First-principles data

| Crystal | Space group | System | Theory | Remark | Result |
|---|---|---|---|---|---|
| Cd3ZnO4 | Pmn21 | Zn vacancy | r²SCAN with HSE06 band edges | further charges may be stable | unpaired electron count at charge +2 0.00; unpaired electron count at charge 0 0.00; unpaired electron count at charge -1 1; unpaired electron count at charge -2 0.00 |
| Sr3W2O9 | C2/c | V on W's site | r²SCAN with HSE06 band edges | further charges may be stable | unpaired electron count at charge +3 0.00; unpaired electron count at charge +2 1; unpaired electron count at charge +1 0.00; unpaired electron count at charge -1 0.00; unpaired electron count at charge -2 1 |
| orthorhombic CaGaO(BO3) | Ccc2, No. 37 | vacancy on the B sublattice (VB) | r²SCAN with HSE06 band edges | - | unpaired electron count at charge +2 1; unpaired electron count at charge +1 0.00; unpaired electron count at charge 0 1; unpaired electron count at charge -1 0.00; unpaired electron count at charge -2 1; unpaired electron count at charge -3 0.00 |
| monoclinic SrCuInS3 | P21/m, No. 11 | Sn incorporated on the In sublattice (SnIn) | r²SCAN with HSE06 band edges | - | unpaired electron count at charge +1 0.00; unpaired electron count at charge 0 1; unpaired electron count at charge -1 0.00 |
| trigonal MgCdSe2 | P3m1, No. 156 | In incorporated on the Cd sublattice (InCd) | r²SCAN+rVV10 with HSE06 band edges | further charges may be stable | unpaired electron count at charge +1 0.00; unpaired electron count at charge 0 1 |
| monoclinic SiS2 | P21/c, No. 14 | vacancy on the S sublattice (VS), on the 4e position, fractional coordinates 0.25, 0.14, 0.49 | r²SCAN+rVV10 with HSE06 band edges | - | unpaired electron count at charge +2 0.00; unpaired electron count at charge 0 0.00; unpaired electron count at charge -1 1 |
| tetragonal AgCd2AlO4 | I-42m, No. 121 | N incorporated on the O sublattice (NO) | r²SCAN with HSE06 band edges | further charges may be stable | unpaired electron count at charge 0 1 |
| CsAu2F7 | C2/c | S on F's site, site 4e at 0 0.68 0.25 | r²SCAN with HSE06 band edges | - | unpaired electron count at charge +1 0.00; unpaired electron count at charge 0 1; unpaired electron count at charge -1 0.00 |
| 2H-WSe2 | P63/mmc, No. 194 | B incorporated on the Se sublattice (BSe) | r²SCAN+rVV10 with HSE06 band edges | - | unpaired electron count at charge 0 1; unpaired electron count at charge -1 0.00 |
| pseudowollastonite-type BaGeO3 | - | La incorporated on the Ba sublattice (LaBa), 8f (0.09, 0.24, 0.5) | r²SCAN with HSE06 band edges | - | unpaired electron count at charge +1 0.00; unpaired electron count at charge 0 1; unpaired electron count at charge -1 0.00 |
| CuPt-ordered Ga2AsP | - | As antisite on the Ga site (AsGa), 3a site at (0, 0, 0) | r²SCAN with HSE06 band edges | - | unpaired electron count at charge +2 0.00; unpaired electron count at charge +1 1; unpaired electron count at charge 0 0.00; unpaired electron count at charge -1 1 |
| Mg4SnSe6 | Cc | Mg on Sn's site | r²SCAN+rVV10 with HSE06 band edges | further charges may be stable | unpaired electron count at charge 0 0.00; unpaired electron count at charge -1 1; unpaired electron count at charge -2 0.00 |
| LiVO2(TeO3) | P212121 | V on Te's site | r²SCAN with HSE06 band edges | - | unpaired electron count at charge +1 0.00; unpaired electron count at charge 0 1; unpaired electron count at charge -1 2 |
| KCuS | Pnma | K vacancy | r²SCAN+rVV10 with HSE06 band edges | further charges may be stable | unpaired electron count at charge 0 1; unpaired electron count at charge -1 0.00 |
| triclinic Y4Hf3O12 | P-1, No. 2 | vacancy on the O sublattice (VO), Wyckoff site 2i, x = 0.33, y = 0.42, z = 0.53 | r²SCAN with HSE06 band edges | further charges may be stable | unpaired electron count at charge +2 0.00; unpaired electron count at charge +1 1; unpaired electron count at charge 0 0.00 |
| cubic Ga7AlAs8 | F-43m, No. 216 | vacancy on the Al sublattice (VAl) | r²SCAN with HSE06 band edges | - | unpaired electron count at charge +1 0.00; unpaired electron count at charge -1 0.00; unpaired electron count at charge -2 1; unpaired electron count at charge -3 0.00 |